First-principles data

When cubic pyrochlore Cd2Re2O7 is calculated with DFT (PBE), the mean density of states in a window of roughly ±0.4 eV centred on EF is 0.571 states/eV per atom, the spin polarisation near the Fermi level is -5.75 % and the maximum local spin moment is 0.439 Bohr magnetons.